First-principles data

compound  space group  system  theory  remark  result
SiTc  #198  neutral technetium vacancy, 32-atom cell, Tc-rich growth conditions  PET-MAD-S 1.6 (machine-learned potential)  -  defect formation enthalpy ΔH_f 1.79 eV
Ga₁₂PtY₄  #229  substitutional indium impurity at the gallium site (12-fold site), 1 out of 24  r²SCAN  -  average DOS within approximately ±0.4 eV of the Fermi level 0.230 states/eV per atom
CrN₆Ti₃Zr₂  #12  neutral titanium vacancy (site 1 of 2), 24-atom host supercell  GGA-PBEsol  -  average outward displacement of the defect's nearest neighbors 0.088 Å; max. displacement of host atoms 0.093 Å
CaRh2O6  P-31m  -  r²SCAN  -  average DOS within approximately ±0.4 eV of the Fermi level 0.385 states/eV per atom; electron spin polarization in an energy window around E_F -69.56 %; max. atomic spin moment m_s 0.904 Bohr magnetons
NiSiZr  #44  substitutional niobium impurity at the zirconium site (site 1 of 2), 1 out of 8  HSE  doubtful: it includes the strain energy of another functional's geometry  substitutional energy 0.64 eV
O₄SrY₂  #141  substitutional potassium impurity at the strontium site, 1 out of 4  AM05  -  total magnetic moment per cell 1 Bohr magnetons; max. atomic spin moment m_s 0.161 Bohr magnetons
CuPtSb  #64  (0 0 1) surface plane, 12.9 Å thick  HSE  doubtful: it includes the strain energy of another functional's geometry  surface energy 1.24 J/m2
Ge2SbTe4  P-1  Cl substituting for Te (5-fold site), 1 in 20  HSE  -  substitutional energy -1.07 eV
MoNb₃Ru₂  #65  (0 1 0) surface plane, 13.4 Å thick  GGA-PBEsol  -  average DOS within approximately ±0.2 eV of the Fermi level 0.802 states/eV per atom
AlCoTi  #63  (1 1 0) surface plane, 10.9 Å thick  MS-PBEl  -  average DOS within approximately ±0.2 eV of the Fermi level 0.853 states/eV per atom
LiCoSO4F  P-1  Mn substituting for Co (site 1 of 2), 1 in 4  r²SCAN  -  substitutional energy -1.91 eV
Sc3RuCoAl4  P-6  -  optPBE-vdW  -  average DOS within approximately ±0.4 eV of the Fermi level 0.603 states/eV per atom
ordered Cs₀.₅Rb₀.₅HCl₂  #97  (1 0 0) surface plane, 14.3 Å thick  SG4  doubtful: it includes the strain energy of another functional's geometry  surface energy 0.08 J/m2
LaP₂Y  #123  neutral phosphorus vacancy (next to 2 La and 4 Y), supercell size: 32 atoms, reference: pure elements  LDA  doubtful: it includes the strain energy of another functional's geometry  defect formation enthalpy ΔH_f 3.16 eV
F₅PdPt  #15  substitutional iridium impurity at the platinum site, 1 out of 4  r2SCAN+rVV10  doubtful: the cells may be in different spin or electronic states, so their differences needn't come from the stated change  average DOS within approximately ±0.4 eV of the Fermi level 0.204 states/eV per atom
AgKPRb  #11  neutral phosphorus vacancy, 32-atom host supercell  r²SCAN  doubtful: the moment doesn't fit the electron count, so bands are partly filled on this k-mesh  total magnetic moment per cell 0.585 Bohr magnetons; max. atomic spin moment m_s 0.023 Bohr magnetons